First-principles data

* all-amorphous Al2O3-on-InGaZn4O7 stack, added F atom (bonded to 1 Al at 1.84 Å; 2.1 Å into the amorphous Al2O3 from the interface) at an O vacancy with added F (charge +1; 2.1 Å into the amorphous Al2O3 from the interface) in a stack: HSE06 (remark: one small model of the interface) ground-state IAO charge of F -0.51 e
* all-amorphous Al2O3-on-InGaZnO4 stack, added F atom (bonded to 1 Al at 1.81 Å and 1 Ga at 1.91 Å with an angle of 120°; 0.9 Å into the amorphous Al2O3 from the interface) at an O vacancy with added F (charge +1; 0.9 Å into the amorphous Al2O3 from the interface) in a stack: HSE06 (remark: one small model of the interface; includes a wider rearrangement of the stack; atoms move off their sites) ground-state IAO charge of F -0.48 e